Q: What does LC-ωPBE + transition-state theory with a kT/h prefactor give for •Si≡(Ge,O,Si) dangling bond near the interface of the HfO2/SiO2/Si0.75Ge0.25(001) stack with the Si0.75Ge0.25 strained to Si (0.6 Å into the Si0.75Ge0.25 from interface 1, the upper (001) face of Si0.75Ge0.25 against SiO2, total charge 0, reaction: Si• + HF → Si-F + H) (remark: one path at one site in one model; the released atom ends up bonded, not free; an end point may not be fully relaxed; not checked against measurements)?
A: The log10 of the ZPE-corrected reverse rate constant in s⁻¹ at 125 °C is -14.4 and the log10 of the ZPE-corrected reverse rate constant in s⁻¹ at 400 °C is -3.0.